Simulation summary

## C (Fd-3m), Cl on C's site, charge +1, spin 1, about C2v symmetry, nucleus: C with 4 C at 1.48 to 1.56 Å, 1.48 Å from the atom with the most spin, mean of 4 alike
HSE06 results
¹³C hyperfine A-tensor eigenvalue closest to zero: -8.37 MHz
principal ¹³C hyperfine coupling constant of intermediate magnitude: -9.38 MHz
largest-magnitude principal value of the ¹³C hyperfine tensor: -10.3 MHz
core contribution to A_iso(¹³C): 1.69 MHz